First-principles data

Compound & Space group & Case & Method & Remark & Result \\
\hline
tetragonal Hf4RhIn & P4/mmm & -2.4% biaxial strain parallel to (001) & DFT (LDA) & - & density of states within about 0.2 eV of the Fermi level 0.786 states/eV per atom \\
tetragonal ordered PbS0.25Se0.5Te0.25 & P4/mmm & -1% biaxial strain parallel to (001) & ωB97X & - & calculated smallest direct gap 4.117 eV \\
trigonal ordered Mg0.5Cd0.5S0.5Te0.5 & P3m1 & - & HSEsol & - & volume 28 Å³ per atom \\
anatase TiO2 & - & under +3% shear between [001] and [100] & CHGNet 0.3.0 (machine-learned potential) & - & energy relative to the unstrained cell 1.011 meV/atom; shear stress 0.899 GPa \\
tetragonal BaAu2BP & I4mm & - & DFT-PBEsol & - & Drude plasma energy (mean over directions) 2.604 eV; Drude plasma energy (in the basal plane) 3.132 eV; Drude plasma energy (along c) 0.849 eV; resistivity times mean free path, ρλ (mean over directions) 37.54 10⁻¹⁶ Ω m²; resistivity times mean free path, ρλ (in the basal plane) 27.30 10⁻¹⁶ Ω m²; resistivity times mean free path, ρλ (along c) 150.6 10⁻¹⁶ Ω m² \\
orthorhombic Ti2LiSn & Cmmm & - & rev-vdW-DF2 & - & density of states within about 0.4 eV of the Fermi level 1.074 states/eV per atom \\
monoclinic ordered Cd0.25Hg0.25Zn0.5S & Cm & uniaxial strain ε = +1.5% along [010] & DFT-r2SCAN & - & longest distance from S to its first shell of neighbours 2.553 Å; mean transverse strain -0.485 % \\
triclinic ordered Al0.5In0.5P0.5As0.25Sb0.25 & P1 & - & DFT-PBEsol & - & hole mass (harmonic mean over directions) 0.155 m_e; shear modulus (Hill average) 32.95 GPa; Young's modulus (Hill average) 84.56 GPa; highest zone-centre vibration of the computed cell 421.8 cm⁻¹; energy of mixing from In4P2AsSb and Al4P2AsSb in the I-4 structure -0.702 meV/atom; Poisson's ratio (Hill average) 0.283 \\
trigonal BaMgAg2V2O8 & P-3 & uniaxial strain ε = +2.25% along [1-100] & DFT-r2SCAN & - & energy relative to the unstrained cell 2.163 meV/atom; uniaxial stress, positive in tension 2.260 GPa \\
monoclinic Al2SSe2 & Cm & - & AFQMC & - & cohesive energy 4.209 eV/atom \\
tetragonal Sr2CuO4 & I4/mmm & - & WC & - & density of states within about 0.2 eV of the Fermi level 0.603 states/eV per atom \\
trigonal MgP2O6 & P-31m & - & DFT-PBEsol & - & formation energy -2.4 eV per atom \\
cubic ordered Rb0.5K0.5F & Fm-3m & - & PET-MAD-S 1.6 (machine-learned potential) & - & formation energy -2.9 eV per atom \\
rhombohedral ordered GaP0.4As0.4Sb0.2 & R3m & +1% biaxial strain parallel to (10-10) & PET-OMAD-S (machine-learned potential) & - & lowest optical phonon at the zone centre (negative if imaginary) 37.85 cm⁻¹ \\
RbKAuP & P21/m & - & DD-PBE0 & - & calculated band gap 1.7 eV \\
orthorhombic Nb2TaMo & Cmm2 & - & MACE-MPA-0 (machine-learned potential) & - & bulk modulus 209 GPa \\
tetragonal MoAg2Cu & I4/mmm & - & DFT-r2SCAN & - & elastic Debye temperature 289.3 K \\
Y4Sc2WO12 & P1 & - & r2SCAN+rVV10 & - & energy of mixing from Sc6WO12 and Y6WO12 in the R-3 structure 12.13 meV/atom \\
tetragonal LaTi2Ir2 & I4/mmm & - & PET-MAD-S 1.6 (machine-learned potential) & without LO-TO splitting & highest zone-center phonon frequency 282 cm⁻¹ \\
monoclinic CaGeSe2 & Pm & - & DFT-PBEsol & doubtful & hole mass (harmonic mean over directions) 0.136 m_e \\
monoclinic TiNbCo10 & C2/m & - & r2SCAN+rVV10 & doubtful & density of states within about 0.4 eV of the Fermi level 0.726 states/eV per atom; spin polarisation near the Fermi level -53.75 %; largest spin moment on one atom 1.786 μB \\
rhombohedral Ra2LaSbO6 & R-3 & - & LDA (VWN) & - & calculated smallest direct gap 3.839 eV \\
orthorhombic ordered CaSe0.25Te0.75 & Cmmm & - & rev-vdW-DF2 & doubtful: it includes the strain energy of another functional's geometry & formation energy -1.8 eV per atom \\
orthorhombic TiPtSi & Pnma & - & DFT-r2SCAN & - & volume 15 Å³ per atom \\